Computed values

Calculations on Zn3BeAl8O16 (zinc beryllium aluminum oxide) (space group P6_3mc) (wavelength: 1064) with at 1064 nm, r2SCAN carried to HSE06's gap by Miller's rule yield a highest phase-matchable effective SHG coefficient at 1064 nm of 0.00 pm/V, a phase-matched figure of merit d_eff²/n³ at 1064 nm of 0.00 pm²/V², a powder SHG coefficient at 1064 nm of 0.08 pm/V and a maximum second-order NLO coefficient d with the second harmonic co-polarized with the 1064 nm pump of 0.09 pm/V.